1. α-cristobalite SiO2(101) with 4.9 single silanols per nm², Si atom (in C3H10NOSi; bonded to O, N and C, and to O of the surface) of the adsorbed product of the step O-SiMe2(NMe2)* + H2O → O-SiMe(NMe2)(OH)* + CH4 (earlier: SiMe2(NMe2)2 binds at O-H and loses NMe2 as HNMe2), coverage 0.61 per nm²: PBEsol ΔSCF on r2SCAN+rVV10 geometries (remark: its lab check passed, but had no case like this; the product may have lower forms) core-level Si 2p3/2 binding energy (from the vacuum level of the adsorbate-free surface, calibrated to one measured line) 107.36 eV, core-level Si 2p3/2 binding-energy shift (relative to the substrate's own line) -1.05 eV
2. amorphous Si3N4 with 4.3 NH2 and 4.3 NH per nm², surface Si atom (bonded to 3 N, and to O of the adsorbate; 2.3 Å below the adsorbate-free surface's top heavy atom) beside reacted benzaldehyde (inserted into a surface Si-N bond), coverage 0.86 per nm²: r2SCAN ΔSCF on r2SCAN+rVV10 geometries (remark: its lab check passed, but had no case like this; one small patch, and a learned potential made the glass; the surface is metastable, as it has a lower form; other products may be lower) core-level Si 2p3/2 binding energy (from the vacuum level of the adsorbate-free surface, calibrated to one measured line) 105.45 eV, core-level Si 2p3/2 binding-energy shift (relative to the substrate's own line) 0.22 eV, initial-state part of the Si 2p3/2 shift (relative to the substrate's own line) 0.02 eV, final-state (screening) part of the Si 2p3/2 shift (relative to the substrate's own line) 0.20 eV
3. Si(100)-(2×1), with one F on each dimer atom, Si atom (in C3H9Si; bonded to 3 C, and to F of the surface) of reacted SiHMe3 (split into C3H9FSi (with F from the slab, with no bond to the surface) and H (on Si)), coverage 0.85 per nm²: PBEsol ΔSCF on r2SCAN+rVV10 geometries (remark: its lab check passed, but had no case like this; other products may be lower) core-level Si 2p3/2 binding energy (from the vacuum level of the adsorbate-free surface, calibrated to one measured line) 107.00 eV, core-level Si 2p3/2 binding-energy shift (relative to the substrate's own line) 1.36 eV
4. bare Pnma-NiSi(010) (shortest cell edge along b), Si atom (in ClH2Si; bonded to 2 H and Cl, and to Si of the surface) of reacted SiH2Cl2 (split into ClH2Si (on Ni and Si) and Cl (on Si)), adsorbate coverage of 0.89 per nm²: PBEsol ΔSCF on r2SCAN+rVV10 geometries (remark: its lab check passed, but had no case like this; the thin slab distorts; the surface is metastable, as it has a lower form; other products may be lower) core-level Si 2p3/2 binding energy (from the Fermi level, calibrated to one measured line) 100.66 eV, core-level Si 2p3/2 binding-energy shift (relative to the substrate's own line) 0.90 eV
5. clean C54-TiSi₂(001), surface Si atom (bonded to 2 Si and 4 Ti, and to O and Mo of the adsorbate; 0.2 Å below the adsorbate-free surface's top heavy atom) beside reacted MoO2Cl2 (split into ClMoO2 (on Si and Ti) and Cl (on Ti)), adsorbate coverage of 0.64 per nm²: RPBE ΔSCF on r2SCAN+rVV10 geometries (remark: its lab check passed, but had no case like this; the thin slab distorts; the surface is metastable, as it has a lower form; other products may be lower) core-level Si 2p3/2 binding energy (from the Fermi level, calibrated to one measured line) 99.62 eV, core-level Si 2p3/2 binding-energy shift (relative to the substrate's own line) 0.54 eV
6. bare CoSi2(111), ending in a Si-Co-Si trilayer, surface Si atom (bonded to 3 Co and 3 Si, and to Cl of the adsorbate; 0.1 Å below the adsorbate-free surface's top heavy atom) beside reacted GeCl4 (split into Cl3Ge (on Co and Si) and Cl (on Co and Si)), coverage 0.91 per nm²: PBEsol ΔSCF on r2SCAN+rVV10 geometries (remark: its lab check passed, but had no case like this; other products may be lower) core-level Si 2p3/2 binding energy (from the Fermi level, calibrated to one measured line) 99.74 eV, core-level Si 2p3/2 binding-energy shift (relative to the substrate's own line) 0.16 eV
7. H-terminated Si₀.₅Ge₀.₅(100)-(2×1) (one H per dimer atom), surface Si atom (bonded to 3 Ge, and to O of the adsorbate; level with the adsorbate-free surface's top heavy atom) beside reacted butanal (turned into C4H9O (with H from the slab, on Si)), adsorbate coverage of 0.82 per nm²: PBEsol ΔSCF on r2SCAN+rVV10 geometries (remark: one random arrangement of the alloy; other products may be lower) core-level Si 2p3/2 binding energy (from the vacuum level of the adsorbate-free surface, calibrated to one measured line) 104.79 eV, core-level Si 2p3/2 binding-energy shift (relative to the substrate's own line) 0.71 eV